Simulation summary

We ran r2SCAN+SOC on hexagonal LaAlGe (space group #194) and found that its density of states within about 0.4 eV of the Fermi energy is 0.401 states/eV per atom.
We ran HSE on a neutral N interstitial defect in hexagonal SrMg3Ag2 (space group #191) (36-atom cell) and found that its density of states within about 0.4 eV of the Fermi energy is 0.409 states/eV per atom.
When Ga substituting for Ge in rhombohedral CuGeAsS (space group #160) (1 in 13) is calculated with r2SCAN-L, the density of states within about 0.4 eV of the Fermi energy is 0.160 states/eV per atom.
We ran r²SCAN on Mn substituting for Cu in Cu (space group Fm-3m) (3.7% Mn) and found that its density of states within about 0.4 eV of the Fermi energy is 0.283 states/eV per atom, its spin polarization near the Fermi level is -7.19 %, its total spin magnetic moment of the cell is 4.636 μB and its highest spin magnetic moment among all atomic sites is 3.983 μB.
We ran r2SCAN+SOC on L10 VIr and found that its density of states within about 0.4 eV of the Fermi energy is 1.048 states/eV per atom.
When Ge substituting for Sb in monoclinic Y4SbAsSe2 (space group #10) (1 in 4) is calculated with GGA-PBEsol, the density of states within about 0.4 eV of the Fermi energy is 0.324 states/eV per atom.
We ran GGA-PBEsol on Sr2Pt4Zn3In (space group P-4m2) and found that its density of states within about 0.4 eV of the Fermi energy is 0.351 states/eV per atom.
We ran GGA-PBEsol on Cl substituting for N (site 1 of 2) in gamma-Nb4N3 (1 in 15) and found that its density of states within about 0.4 eV of the Fermi energy is 0.413 states/eV per atom.